DFT results

* water-solvated [SeO(OH)2] complex, trigonal-pyramidal coordination, total spin 0: ωB97M-V/SMD//B3LYP-D4 with 12 explicit outer waters mean total intrinsic atomic orbital charge on the outer waters 0.07 e
* water-solvated [TaO(OH)3(H2O)2] complex, octahedral, spin multiplicity 1: ωB97M-V/SMD//B3LYP-D4 with 12 explicit outer waters mean total intrinsic atomic orbital charge on the outer waters 0.10 e
* aqueous [MnO3(OH)]⁻, tetrahedral, doublet: ωB97M-V/SMD//B3LYP-D4 with 12 explicit outer waters (remark: a relaxation didn't converge) mean total intrinsic atomic orbital charge on the outer waters -0.14 e
* aqueous-phase [Y(H2O)8]3+, SAPR-8, S = 0: ωB97M-V/SMD//B3LYP-D4 with 12 explicit outer waters mean total intrinsic atomic orbital charge on the outer waters 0.77 e
* C10H17N2O8⁺(aq), singlet, protonated at amine N ×2 and carboxyl O ×3; ligand, in any protonation state: ethylenediaminetetraacetate: ωB97M-V/SMD//B3LYP-D4 with 12 explicit outer waters mean total intrinsic atomic orbital charge on the outer waters 0.13 e
* aqueous-phase [Co(H2O)6]3+, octahedral, spin multiplicity 1: ωB97M-V/SMD//B3LYP-D4 with 12 explicit outer waters mean total intrinsic atomic orbital charge on the outer waters 1.02 e
* HCO3⁻(aq), singlet, protonated at O; ligand, in any protonation state: carbonate: ωB97M-V/SMD//B3LYP-D4 with 12 explicit outer waters mean total intrinsic atomic orbital charge on the outer waters -0.25 e
* aqueous [Te(OH)3(H2O)2]⁺, square pyramidal, singlet: ωB97M-V/SMD//B3LYP-D4 with 12 explicit outer waters mean total intrinsic atomic orbital charge on the outer waters 0.28 e